Simulation summary

At the r2SCAN level, a Zn atom (neighbours O at 1.91, 1.96, 1.98 and 2.14 Å; nearest metal Ga at 3.17 Å; 2.46 Å from the defect) at interstitial H (charge +1; as a hydroxyl; nearest metals Ga at 2.4 Å, Zn at 2.5 Å, Zn at 2.6 Å, Ga at 2.8 Å and Ga at 3.1 Å) in amorphous Ga-Zn mixed oxide with a molar Ga-to-Zn ratio of 2:1 (remark: such values missed their lab check; a learned potential made the glass) shows a ⁶⁷Zn quadrupole coupling constant (C_Q) of -22.3 MHz and an asymmetry ηQ of the quadrupole coupling tensor of 0.89.

According to r2SCAN, a Zn atom (bonded to 5 O at 2.01 to 2.23 Å) in amorphous In-Ga-Zn oxide (In:Ga:Zn = 5:1:6) (defect-free, quenched sample 5) (remark: such values missed their lab check; a learned potential made the glass) has a ⁶⁷Zn quadrupole coupling constant (C_Q) of 13.3 MHz and an asymmetry ηQ of the quadrupole coupling tensor of 0.43.

According to LAK on r2SCAN geometries, a Zn atom (bonded to 5 O; 3.98 Å from the defect) at an O vacancy (charge +2; the missing O was bonded to 2 In and 2 Zn; nearest metals Zn at 2.2 Å, Zn at 2.2 Å, Ga at 2.7 Å, In at 2.8 Å and In at 2.9 Å) in amorphous In-Ga-Zn oxide (In:Ga:Zn = 1:1:4) (remark: such values missed their lab check; a learned potential made the glass) has a ⁶⁷Zn quadrupole coupling constant (C_Q) of 33.3 MHz.

At the r2SCAN level, a Zn atom (bonded to 4 O; 2.88 Å from the defect) at an O vacancy (charge +2; the missing O was bonded to 2 In and 2 Zn; nearest metals Zn at 1.7 Å, In at 2.2 Å, In at 2.3 Å, Zn at 2.9 Å and Zn at 3.2 Å) in amorphous In-Zn mixed oxide with a molar In-to-Zn ratio of 1:2 (remark: such values missed their lab check; a learned potential made the glass) shows a ⁶⁷Zn quadrupole coupling constant (C_Q) of 25.2 MHz and an asymmetry ηQ of the quadrupole coupling tensor of 0.88.

At the r2SCAN level, a Zn atom (neighbours O at 1.92, 1.92 and 2.06 Å; H at 1.72 Å; nearest metal In at 2.80 Å; 1.72 Å from the defect) at an O vacancy with one H 2.2 Å away (charge -1; as H on metal; the missing O was bonded to 2 In and 1 Ga; the metals nearest to the vacant site are In at 1.4 Å, In at 1.9 Å, Ga at 2.9 Å, Zn at 3.0 Å and Ga at 3.1 Å) in InGaZnO₄ in a low-density amorphous state at 5.53 g/cm³ (remark: such values missed their lab check; a learned potential made the glass; it may ionize in a larger cell; metals trap two of the electrons, and in HSE06 such forms are almost never as stable as charge +1) shows a ⁶⁷Zn quadrupole coupling constant (C_Q) of -27.9 MHz and an asymmetry ηQ of the quadrupole coupling tensor of 0.59.

According to LAK on r2SCAN geometries, a Zn atom (with a share of the trapped electrons; neighbours O at 1.96, 2.01 and 2.04 Å; nearest metal Ga at 2.54 Å; 2.29 Å from the defect) at interstitial H (charge -1; as a hydroxyl; nearest metals Zn at 2.3 Å, Ga at 2.3 Å, Ga at 2.4 Å, Ga at 2.7 Å and Ga at 3.0 Å) in amorphous Ga-Zn oxide (Ga:Zn = 5:1) (remark: such values missed their lab check; a learned potential made the glass; metals trap two of the electrons; includes a lasting rearrangement of the glass; the sign means little, as η is near 1) has a ⁶⁷Zn quadrupole coupling constant (C_Q) of 17.1 MHz and an asymmetry ηQ of the quadrupole coupling tensor of 0.99.

According to r2SCAN, a Zn atom (bonded to 3 O; to 4 O without the defect; 1.61 Å from the defect) at an O vacancy with one H 2.3 Å away (charge -1; as H on metal; the missing O was bonded to 1 In and 2 Zn; the metals nearest to the vacant site are Zn at 1.5 Å, Zn at 1.6 Å, In at 1.8 Å, In at 3.0 Å and In at 3.7 Å) in amorphous In-Zn mixed oxide with a molar In-to-Zn ratio of 5:1 (remark: such values missed their lab check; a learned potential made the glass; it may ionize in a larger cell; metals trap two of the electrons, and in HSE06 such forms are almost never as stable as charge +1) has a ⁶⁷Zn quadrupole coupling constant (C_Q) of -14.4 MHz and an asymmetry ηQ of the quadrupole coupling tensor of 0.44.

According to r2SCAN, a Zn atom (bonded to 3 O; 3.41 Å from the defect) at an O vacancy (charge +2; the missing O was bonded to 1 In and 3 Zn; nearest metals Zn at 2.0 Å, Zn at 2.0 Å, In at 2.4 Å, Zn at 2.5 Å and Zn at 2.9 Å) in amorphous indium gallium zinc oxide with an atomic ratio of In:Ga:Zn = 1:3:6 (remark: such values missed their lab check; a learned potential made the glass) has a ⁶⁷Zn quadrupole coupling constant (C_Q) of 56.2 MHz and an asymmetry ηQ of the quadrupole coupling tensor of 0.23.

According to HSE06 on r2SCAN geometries, a Zn atom (neighbours O at 1.93, 1.98, 2.02 and 2.04 Å; nearest metal Zn at 2.91 Å; 2.23 Å from the defect) at interstitial H (charge +1; as a hydroxyl; nearest metals Zn at 2.2 Å, Zn at 2.5 Å, In at 2.7 Å, In at 2.8 Å and Zn at 2.8 Å) in amorphous In-Zn oxide (In:Zn = 1:3) (remark: such values missed their lab check; a learned potential made the glass) has a ⁶⁷Zn quadrupole coupling constant (C_Q) of 16.5 MHz and an asymmetry ηQ of the quadrupole coupling tensor of 0.43.

At the HSE06 on r2SCAN geometries level, a Zn atom (bonded to 3 O; to 4 O without the defect; 1.60 Å from the defect) at an O vacancy (charge 0; the missing O was bonded to 1 Ga and 2 Zn; nearest metals Zn at 1.6 Å, Ga at 1.6 Å, Zn at 2.1 Å, Zn at 3.3 Å and Ga at 3.3 Å) in amorphous indium gallium zinc oxide with an atomic ratio of In:Ga:Zn = 1:1:2 (remark: such values missed their lab check; a learned potential made the glass; includes a lasting rearrangement of the glass; the sign means little, as η is near 1) shows a ⁶⁷Zn quadrupole coupling constant (C_Q) of 11.9 MHz.

At the HSE06 on r2SCAN geometries level, a Zn atom (bonded to 4 O; 3.55 Å from the defect) at an O vacancy holding two H (charge +2; as one H on metal and a hydroxyl; the missing O was bonded to 4 Zn; nearest metals Zn at 1.7 Å, Zn at 2.0 Å, Zn at 2.2 Å, Zn at 2.6 Å and In at 3.1 Å) in amorphous In-Zn mixed oxide with a molar In-to-Zn ratio of 1:5 (remark: such values missed their lab check; a learned potential made the glass; includes a lasting rearrangement of the glass) shows a ⁶⁷Zn quadrupole coupling constant (C_Q) of -55.0 MHz.

At the HSE06 on r2SCAN geometries level, a Zn atom (bonded to 4 O; 2.62 Å from the defect) at an O vacancy holding two H (charge +2; as one H on metal and a hydroxyl; the missing O was bonded to 2 Ga and 1 Zn; nearest metals Ga at 1.9 Å, Ga at 1.9 Å, Ga at 2.9 Å, Zn at 3.0 Å and Zn at 3.3 Å) in amorphous Ga-Zn oxide (Ga:Zn = 1:2) (remark: such values missed their lab check; a learned potential made the glass; the sign means little, as η is near 1) shows a ⁶⁷Zn quadrupole coupling constant (C_Q) of -29.3 MHz.

According to HSE06 on r2SCAN geometries, a Zn atom (bonded to 4 O; 3.30 Å from the defect) at interstitial H (charge -1; as H on metal; nearest metals Zn at 1.7 Å, In at 1.9 Å, In at 2.7 Å, In at 3.1 Å and In at 3.2 Å) in amorphous In-Zn mixed oxide with a molar In-to-Zn ratio of 2:1 (remark: such values missed their lab check; a learned potential made the glass; usually not the lowest form at this charge; the sign means little, as η is near 1) has a ⁶⁷Zn quadrupole coupling constant (C_Q) of -21.3 MHz.

According to r2SCAN, a Zn atom (bonded to 3 O and 1 H; to 4 O without the defect; 2.12 Å from the defect) at an O vacancy holding one H (charge +1; as H on metal; the missing O was bonded to 1 Ga and 2 Zn; nearest metals Ga at 1.7 Å, Zn at 1.9 Å, Zn at 2.1 Å, Ga at 3.2 Å and Zn at 3.2 Å) in amorphous Ga-Zn mixed oxide with a molar Ga-to-Zn ratio of 1:5 (remark: such values missed their lab check; a learned potential made the glass) has a ⁶⁷Zn quadrupole coupling constant (C_Q) of 43.2 MHz and an asymmetry ηQ of the quadrupole coupling tensor of 0.24.

According to HSE06 on r2SCAN geometries, a Zn atom (bonded to 4 O; 3.18 Å from the defect) at an O vacancy with one H 2.1 Å away (charge -1; as H on metal; the missing O was bonded to 1 In, 1 Ga and 1 Zn; the metals nearest to the vacant site are Zn at 1.5 Å, Ga at 1.6 Å, In at 2.4 Å, Ga at 3.1 Å and Zn at 3.3 Å) in amorphous indium gallium zinc oxide with an atomic ratio of In:Ga:Zn = 1:3:2 (remark: such values missed their lab check; a learned potential made the glass; the structure isn't a minimum in HSE06; metals trap two of the electrons, and in HSE06 such forms are almost never as stable as charge +1) has a ⁶⁷Zn quadrupole coupling constant (C_Q) of 20.4 MHz.

At the r2SCAN level, a Zn atom (bonded to 4 O; 2.79 Å from the defect) at interstitial H (charge -1; as a hydroxyl; nearest metals Zn at 2.4 Å, Zn at 2.5 Å, Zn at 2.8 Å, Zn at 2.8 Å and Zn at 2.8 Å) in amorphous In-Zn mixed oxide with a molar In-to-Zn ratio of 1:1 (remark: such values missed their lab check; a learned potential made the glass; it may ionize in a larger cell; metals trap two of the electrons, and in HSE06 such forms are almost never as stable as charge +1) shows a ⁶⁷Zn quadrupole coupling constant (C_Q) of -16.2 MHz and an asymmetry ηQ of the quadrupole coupling tensor of 0.47.